Computed values

LAK predicts that monoclinic Pb$_3$Ti$_2$SnO$_9$ (Cm) has an E$_f$ of -2.33 eV per atom.

PET-OMAD-S (machine-learned potential) gives tetragonal ZrTiSi (P4/nmm) an E$_f$ of -0.84 eV per atom.

HSE06 gives orthorhombic Fe$_2$Pd$_3$Pt$_3$ (Fmmm) (remark: not the ground state; doubtful: it includes the strain energy of another functional's geometry) an E$_f$ of -0.41 eV per atom.

LDA predicts that tetragonal Ta$_2$VMo$_3$ (P4/mmm) (remark: doubtful: it includes the strain energy of another functional's geometry) has an E$_f$ of -0.14 eV per atom.

PBEsol gives monoclinic CaMgNi$_3$O$_8$ (Cm) an E$_f$ of -1.47 eV per atom.

HSE06 predicts that HgGeSe (Pmn21) (remark: doubtful: it includes the strain energy of another functional's geometry) has an E$_f$ of -0.07 eV per atom.

HSE06 predicts that cubic strontium indate (Fd$\bar{3}$m) has an E$_f$ of -1.98 eV per atom.

MACE-MPA-0 (machine-learned potential) gives rhombohedral YZr$_2$Zn$_9$ (R$\bar{3}$m) an E$_f$ of -0.31 eV per atom.

LDA gives orthorhombic MnFe$_2$Ni$_4$Ga (Amm2) (remark: doubtful: it includes the strain energy of another functional's geometry) an E$_f$ of -0.04 eV per atom.

HSE06 gives Sr4Al3Ga3 (Amm2) an E$_f$ of -0.35 eV per atom.

HSE06 gives tetragonal Fr$_2$PtH$_2$ (I4/mmm) (remark: doubtful: it includes the strain energy of another functional's geometry) an E$_f$ of -0.30 eV per atom.

PBEsol gives triclinic Ag$_2$Ga$_2$SSe$_3$ (P1) an E$_f$ of -0.32 eV per atom.

r2SCAN gives hexagonal ordered Ba$_{0.5}$Ca$_{0.5}$As (P$\bar{6}$m2) an E$_f$ of -1.30 eV per atom.

BEEF-vdW gives In3Se2S2 (C2/m) (remark: doubtful: it includes the strain energy of another functional's geometry) an E$_f$ of -0.50 eV per atom.

HSE06 gives Sc5PdNi4 (P4/mmm) (remark: doubtful: it includes the strain energy of another functional's geometry) an E$_f$ of -0.60 eV per atom.

r2SCAN gives Th4Cu3AgAs4O4 (I-42m) an E$_f$ of -2.11 eV per atom.

LDA predicts that CoCuInBi (Pmn21) has an E$_f$ of 0.11 eV per atom.

PET-OMat-S (machine-learned potential) predicts that hexagonal Ti$_4$NiGaN$_2$ (P$\bar{6}$m2) has an E$_f$ of -1.13 eV per atom.

revTPSS predicts that hexagonal Mo$_2$CuAl$_3$ (P6$_3$/mmc) (remark: doubtful: it includes the strain energy of another functional's geometry) has an E$_f$ of -0.20 eV per atom.

PBEsol predicts that rhombohedral AgInSn (R3m) has an E$_f$ of 0.05 eV per atom.

PBEsol gives rhombohedral Sc$_4$PtNi$_2$Au (R$\bar{3}$m) an E$_f$ of -0.75 eV per atom.

HSE06 predicts that rhombohedral Rb$_5$CuSb$_2$ (R$\bar{3}$m) has an E$_f$ of -0.40 eV per atom.

HSE06 gives rhombohedral BaPd$_2$Ga (R$\bar{3}$m) (remark: doubtful: it includes the strain energy of another functional's geometry) an E$_f$ of -0.82 eV per atom.

PET-OMat-S (machine-learned potential) predicts that orthorhombic Zr$_6$FeCo$_5$ (Cmmm) has an E$_f$ of -0.29 eV per atom.